amorphous InGaZnO4 cooled from the melt at 270 K/ps, O atom (bonded to 2 In, 1 Ga and 1 Zn; 3.04 Å from the defect) at an O vacancy with one H 4.0 Å away (charge -1; as H on metal; the missing O was bonded to 2 In and 1 Ga; the metals nearest to the vacant site are Zn at 1.7 Å, In at 2.0 Å, In at 2.5 Å, Zn at 3.0 Å and Ga at 3.5 Å) by r²SCAN (remark: not checked against measurements; a learned potential made the glass; it may ionize in a larger cell; metals trap two of the electrons, and in HSE06 such forms are almost never as stable as charge +1; without the cell's charged background, about 0.2 eV higher per unit of positive charge; with the core hole its sign may differ) → O 1s BE shift (initial state only) vs. mean O BE of the defect-free film -0.03 eV, initial-state ΔBE(O 1s) vs. the same atom without the defect -0.17 eV
gallium zinc oxide (amorphous, 5 Ga per 1 Zn), O atom (bonded to 3 Ga; 3.88 Å from the defect) at interstitial H (charge +1; as a hydroxyl; nearest metals Ga at 2.4 Å, Ga at 2.5 Å, Ga at 2.9 Å, Ga at 3.1 Å and Zn at 3.3 Å) by r²SCAN (remark: not checked against measurements; a learned potential made the glass; without the cell's charged background, about 0.2 eV higher per unit of positive charge; with the core hole its sign may differ) → O 1s BE shift (initial state only) vs. mean O BE of the defect-free film -0.09 eV, initial-state ΔBE(O 1s) vs. the same atom without the defect 0.02 eV
In-Ga-Zn oxide (amorphous, 2:1:1 metal atomic ratio), O atom (bonded to 3 In and 1 Zn; 3.20 Å from the defect) at an O vacancy (charge +2; the missing O was bonded to 1 In, 2 Ga and 1 Zn; nearest metals Ga at 2.1 Å, Ga at 2.3 Å, In at 2.7 Å, Ga at 3.0 Å and Zn at 3.0 Å) by r²SCAN (remark: not checked against measurements; a learned potential made the glass; includes a lasting rearrangement of the glass; without the cell's charged background, about 0.2 eV higher per unit of positive charge; with the core hole its sign may differ) → O 1s BE shift (initial state only) vs. mean O BE of the defect-free film -0.21 eV, initial-state ΔBE(O 1s) vs. the same atom without the defect 0.04 eV
amorphous In-Ga-Zn oxide (In:Ga:Zn = 2:3:1), O atom (bonded to 1 Ga and 3 Zn; 3.09 Å from the defect) at an O vacancy (charge 0; the missing O was bonded to 1 In and 2 Ga; nearest metals In at 1.3 Å, Ga at 1.8 Å, Ga at 2.4 Å, In at 3.3 Å and Zn at 3.5 Å) by r²SCAN (remark: not checked against measurements; a learned potential made the glass; with the core hole its sign may differ) → O 1s BE shift (initial state only) vs. mean O BE of the defect-free film 0.30 eV, initial-state ΔBE(O 1s) vs. the same atom without the defect -0.06 eV
amorphous In-Ga-Zn oxide (In:Ga:Zn = 5:1:6), O atom (bonded to 2 In, 1 Ga and 1 Zn; to 1 In, 1 Ga and 1 Zn without the defect; 3.62 Å from the defect) at interstitial H (charge -1; as a hydroxyl; nearest metals In at 2.6 Å, In at 2.6 Å, In at 2.6 Å, Ga at 2.7 Å and Zn at 2.9 Å) by r²SCAN (remark: not checked against measurements; a learned potential made the glass; it may ionize in a larger cell; metals trap two of the electrons, and in HSE06 such forms are almost never as stable as charge +1; includes a lasting rearrangement of the glass; without the cell's charged background, about 0.2 eV higher per unit of positive charge; with the core hole its sign may differ) → O 1s BE shift (initial state only) vs. mean O BE of the defect-free film 0.44 eV, initial-state ΔBE(O 1s) vs. the same atom without the defect 0.24 eV
indium zinc oxide (amorphous, 1 In per 2 Zn), O atom (bonded to 1 In and 3 Zn; 2.73 Å from the defect) at an O vacancy holding one H (charge +1; as H on metal; the missing O was bonded to 1 In and 3 Zn; nearest metals Zn at 1.7 Å, Zn at 2.0 Å, Zn at 2.3 Å, In at 2.8 Å and In at 3.1 Å) by r²SCAN (remark: not checked against measurements; a learned potential made the glass; includes a lasting rearrangement of the glass; without the cell's charged background, about 0.2 eV higher per unit of positive charge; with the core hole its sign may differ) → O 1s BE shift (initial state only) vs. mean O BE of the defect-free film 0.08 eV, initial-state ΔBE(O 1s) vs. the same atom without the defect 0.13 eV
indium gallium oxide (amorphous, 2 In per 1 Ga), O atom (bonded to 4 In; 3.49 Å from the defect) at interstitial H (charge +1; as a hydroxyl; nearest metals In at 2.6 Å, In at 2.6 Å, In at 2.8 Å, Ga at 2.8 Å and Ga at 3.0 Å) by r²SCAN (remark: not checked against measurements; a learned potential made the glass; without the cell's charged background, about 0.2 eV higher per unit of positive charge; with the core hole its sign may differ) → O 1s BE shift (initial state only) vs. mean O BE of the defect-free film 0.61 eV, initial-state ΔBE(O 1s) vs. the same atom without the defect 0.41 eV
In-Ga-Zn oxide (amorphous, 2:1:2 metal atomic ratio), O atom (bonded to 2 In and 1 Zn; 3.94 Å from the defect) at interstitial H (charge -1; as H on metal; nearest metals Zn at 1.7 Å, Ga at 2.0 Å, Zn at 2.0 Å, Ga at 3.1 Å and Zn at 3.2 Å) by r²SCAN (remark: not checked against measurements; a learned potential made the glass; usually not the lowest form at this charge; without the cell's charged background, about 0.2 eV higher per unit of positive charge; with the core hole its sign may differ) → O 1s BE shift (initial state only) vs. mean O BE of the defect-free film -0.28 eV, initial-state ΔBE(O 1s) vs. the same atom without the defect -0.26 eV
amorphous In-Zn oxide (In:Zn = 5:1), O atom (bonded to 3 In; 3.87 Å from the defect) at an O vacancy holding two H (charge 0; as two H on metals; the missing O was bonded to 2 In and 1 Zn; nearest metals Zn at 1.9 Å, In at 2.2 Å, In at 2.4 Å, Zn at 3.2 Å and In at 3.4 Å) by r²SCAN (remark: not checked against measurements; a learned potential made the glass; the structure isn't a minimum in HSE06; with the core hole its sign may differ) → O 1s BE shift (initial state only) vs. mean O BE of the defect-free film -0.06 eV, initial-state ΔBE(O 1s) vs. the same atom without the defect 0.22 eV
In-Ga-Zn oxide (amorphous, 1:4:1 metal atomic ratio), O atom (bonded to 1 In, 2 Ga and 1 Zn; 3.52 Å from the defect) at interstitial H (charge +1; as a hydroxyl; nearest metals Ga at 2.4 Å, Ga at 2.4 Å, Ga at 2.8 Å, Zn at 3.0 Å and Ga at 3.1 Å) by r²SCAN (remark: not checked against measurements; a learned potential made the glass; without the cell's charged background, about 0.2 eV higher per unit of positive charge; with the core hole its sign may differ) → O 1s BE shift (initial state only) vs. mean O BE of the defect-free film 0.49 eV, initial-state ΔBE(O 1s) vs. the same atom without the defect -0.09 eV
In-Ga-Zn oxide (amorphous, 1:3:6 metal atomic ratio), O atom (bonded to 2 Ga and 1 Zn; 3.56 Å from the defect) at an O vacancy (charge 0; the missing O was bonded to 1 In, 1 Ga and 2 Zn; nearest metals In at 1.6 Å, Ga at 1.9 Å, Zn at 2.1 Å, Zn at 2.1 Å and Zn at 3.5 Å) by r²SCAN (remark: not checked against measurements; a learned potential made the glass; with the core hole its sign may differ) → O 1s BE shift (initial state only) vs. mean O BE of the defect-free film 0.20 eV, initial-state ΔBE(O 1s) vs. the same atom without the defect -0.22 eV
indium gallium oxide (amorphous, 1 In per 2 Ga), O atom (bonded to 3 Ga; 3.33 Å from the defect) at interstitial H (charge +1; as a hydroxyl; nearest metals Ga at 2.3 Å, Ga at 2.7 Å, In at 2.7 Å, Ga at 2.8 Å and Ga at 2.9 Å) by r²SCAN (remark: not checked against measurements; a learned potential made the glass; includes a lasting rearrangement of the glass; without the cell's charged background, about 0.2 eV higher per unit of positive charge; with the core hole its sign may differ) → O 1s BE shift (initial state only) vs. mean O BE of the defect-free film -0.36 eV, initial-state ΔBE(O 1s) vs. the same atom without the defect -0.14 eV
indium zinc oxide (amorphous, 1 In per 5 Zn), O atom (neighbours Zn at 1.90 Å (which has 3 O), Zn at 1.92 Å (3 O), Zn at 1.98 Å (4 O), Zn at 2.01 Å (4 O); 3.5 Å from the defect) at an O vacancy holding one H (charge +1; as H on metal; the missing O was bonded to 1 In and 3 Zn; nearest metals In at 2.0 Å, Zn at 2.1 Å, Zn at 2.3 Å, Zn at 3.1 Å and Zn at 3.2 Å) by r²SCAN (remark: not checked against measurements; a learned potential made the glass; without the cell's charged background, about 0.2 eV higher per unit of positive charge; with the core hole its sign may differ) → O 1s BE shift (initial state only) vs. mean O BE of the defect-free film 0.49 eV, initial-state ΔBE(O 1s) vs. the same atom without the defect 0.56 eV
amorphous-phase Ga2O3, O atom (bonded to 3 Ga; 3.11 Å from the defect) at interstitial H (charge +1; as a hydroxyl; nearest metals Ga at 2.3 Å, Ga at 2.3 Å, Ga at 2.5 Å, Ga at 2.5 Å and Ga at 3.1 Å) by r²SCAN (remark: not checked against measurements; a learned potential made the glass; without the cell's charged background, about 0.2 eV higher per unit of positive charge; with the core hole its sign may differ) → O 1s BE shift (initial state only) vs. mean O BE of the defect-free film 0.43 eV, initial-state ΔBE(O 1s) vs. the same atom without the defect 0.06 eV
amorphous In2O3, O atom (bonded to 3 In; 3.27 Å from the defect) (the higher in shift of 2 such) at interstitial H (charge -1; as a hydroxyl; nearest metals In at 2.7 Å, In at 2.8 Å, In at 2.9 Å, In at 3.2 Å and In at 3.7 Å) by r²SCAN (remark: not checked against measurements; a learned potential made the glass; metals trap two of the electrons, and in HSE06 such forms are almost never as stable as charge +1; without the cell's charged background, about 0.2 eV higher per unit of positive charge; with the core hole its sign may differ) → O 1s BE shift (initial state only) vs. mean O BE of the defect-free film -0.15 eV, initial-state ΔBE(O 1s) vs. the same atom without the defect -0.31 eV
amorphous In-Ga-Zn oxide (In:Ga:Zn = 3:2:1), O atom (bonded to 4 In; 2.68 Å from the defect) at an O vacancy with one H 2.8 Å away (charge -1; as H on metal; the missing O was bonded to 4 In; the metals nearest to the vacant site are In at 1.7 Å, In at 2.0 Å, In at 2.2 Å, In at 2.4 Å and Ga at 3.4 Å) by r²SCAN (remark: not checked against measurements; a learned potential made the glass; it may ionize in a larger cell; metals trap two of the electrons, and in HSE06 such forms are almost never as stable as charge +1; without the cell's charged background, about 0.2 eV higher per unit of positive charge; with the core hole its sign may differ) → O 1s BE shift (initial state only) vs. mean O BE of the defect-free film -0.23 eV, initial-state ΔBE(O 1s) vs. the same atom without the defect 0.20 eV